Rh (elemental rhodium) (Fm-3m, cubic), free-standing 1.1 nm thick (111) film, slab of 5 atomic layers, ordered Cl adlayer (8 atoms/nm²) on the top surface, 300 K, transport along [1-21] by PBEsol on rescaled r2SCAN geometries (remark: not checked against measurements; the adsorbed atoms are so close that they probably repel and overlap; for the clean film: functionals differ widely on its moments) → ballistic conductance ratio G/G_clean (same crystallographic direction) 0.842